Simulation summary

Crystal  Symmetry  System  Method  Result
rutile ZnF2  P42/mnm  -  r²SCAN  κL (avg., isotopically pure, 300 K, r2SCAN-BTE) 7.85 W/(m K); r2SCAN BTE 4ph share of heat-carrying phonon scattering at T = 300 K 12 %
Tb8MgO8Cl10  P-3m1, #164  temperature: 300  r²SCAN+rVV10  κL (avg., isotopically pure, 300 K, r2SCAN-BTE) 10.68 W/(m K); r2SCAN BTE 4ph share of heat-carrying phonon scattering at T = 300 K 4 %; mean free path above which phonons carry half of the heat at 300 K (Boltzmann transport, r²SCAN) 38.7 nm
Ag2CuAsS4  I-4  -  r²SCAN  κL (avg., isotopically pure, 300 K, r2SCAN-BTE) 0.43 W/(m K); r2SCAN BTE 4ph share of heat-carrying phonon scattering at T = 300 K 38 %
alpha-PbO2-type SnO2  Pbcn  -  r²SCAN  κL (avg., isotopically pure, 300 K, r2SCAN-BTE) 28.65 W/(m K); r2SCAN BTE 4ph share of heat-carrying phonon scattering at T = 300 K 2 %
ThNCl  P4/nmm, #129  -  r²SCAN  κL (avg., isotopically pure, 300 K, r2SCAN-BTE) 8.02 W/(m K); r2SCAN BTE 4ph share of heat-carrying phonon scattering at T = 300 K 10 %
CaIr2P2  P3221, #154  -  r²SCAN  κL (avg., isotopically pure, 300 K, r2SCAN-BTE) 4.93 W/(m K); r2SCAN BTE 4ph share of heat-carrying phonon scattering at T = 300 K 3 %
CdSeO3  Pnma, #62  -  r²SCAN  κL (avg., isotopically pure, 300 K, r2SCAN-BTE) 3.87 W/(m K); r2SCAN BTE 4ph share of heat-carrying phonon scattering at T = 300 K 7 %